Simulation summary

compound & symmetry & functional & remark & magnetic moment per atom [μB per atom] \\
\hline
La15YCu16O48 (lanthanum yttrium copper oxide) & Cm & r2SCAN+U & - & 0.0 \\
Ca7CoPt24O48 & Cmmm & r2SCAN meta-GGA & the magnetic order is undecided & 0.0 \\
Sc32MnSb31 (scandium manganese antimonide) & Im-3m & r2SCAN meta-GGA & - & 0.2 \\
Rh2Pt3 & I4/mmm & r2SCAN meta-GGA & - & 0.0 \\
Hf5Ge3 (hafnium germanide) & P63/mcm & r2SCAN+rVV10 & - & 0.0 \\
KPt4Ge2 (potassium platinum germanide) & P42/mnm & r2SCAN+rVV10 & - & 0.0 \\
MnGa26N27 & Fm-3m & r2SCANh & the magnetic order is undecided & 0.1 \\
Ba2TaN3 & C2/c & HSE06+D3 & - & 0.0 \\